Q: What does r2SCAN give for NpAsTe (P4/nmm, No. 129) (+3% uniaxial strain along [001])?
A: The net magnetic moment μ is 1.19 Bohr magnetons per atom.

Task: estimate the SevenNet-l3i5 (machine-learned potential) result for PdPtCo₂ (P4/mmm, No. 123).
Answer: lowest zone-centre optic mode frequency (negative when imaginary) 52.32 cm-1